DFT results

Mg substituting for one Ti atom 4.2 Å beneath the Si-terminated (021) surface of C49-TiSi<sub>2</sub>, b the longest axis and a the shortest / rev-vdW-DF2 (remark: the real surface would probably be partly covered by its own adatoms) / height of the magnesium atom over the uppermost atoms of the pristine surface: -4.10 Å / Mg displacement from the ideal lattice site: 0.10 Å / r(Mg–nearest Si): 2.62 Å / r(Mg–nearest Ti): 3.18 Å / Mg Bader charge: 1.55 e / maximum host-atom displacement: 0.09 Å
Mg_Si in TiSi(210) (Si/Ti-terminated, site depth 3.4 Å), setting with a > c > b / rev-vdW-DF2 / height of the magnesium atom over the uppermost atoms of the pristine surface: -3.30 Å / Mg displacement from the ideal lattice site: 0.17 Å / r(Mg–nearest Si): 2.48 Å / r(Mg–nearest Ti): 2.62 Å / Mg Bader charge: 1.11 e / maximum host-atom displacement: 0.25 Å